[r²SCAN] haydeeite (MgH₆Cu₃O₆Cl₂), P_O, on 1 of 18 sublattice sites: calculated highest occupied to lowest unoccupied eigenvalue gap = 0.454 eV
[DD-RSH-CAM] Na₂MgH₄Se₂O₁₀ in P-1, Ca_Na, on 1 of 4 sublattice sites: calculated highest occupied to lowest unoccupied eigenvalue gap = 5.077 eV, net spin magnetisation per cell = 1 μ_B, largest single-site spin moment (m_max) = 0.496 μ_B
[HSE06] In7P4Sb3 in P1, neutral In-on-P antisite (site 3 of 4), 28-atom cell: calculated highest occupied to lowest unoccupied eigenvalue gap = 0.000 eV
[revTPSS] SnGe₉Si₂ in Cm, Ga_Ge (site 4 of 9), on 1 of 27 sublattice sites: calculated highest occupied to lowest unoccupied eigenvalue gap = 0.000 eV
[PBEsol] rocksaline MgMoN₂, Sc_Mg, 25% Sc-doped: calculated highest occupied to lowest unoccupied eigenvalue gap = 0.000 eV
[r²SCAN+rVV10] Sn₂Si₅CGe₆ in P1, C_Ge⁰ (site 5 of 6), 28-atom host supercell: calculated highest occupied to lowest unoccupied eigenvalue gap = 0.000 eV
[HSE06] LiSeAsS in Cm, Ge substituting for As, 1 in 8: calculated highest occupied to lowest unoccupied eigenvalue gap = 0.000 eV
[DD-PBE0] Cd₃Zn₂S₅ in R3m, P_S (site 5 of 5), 5% P-doped: calculated highest occupied to lowest unoccupied eigenvalue gap = 0.000 eV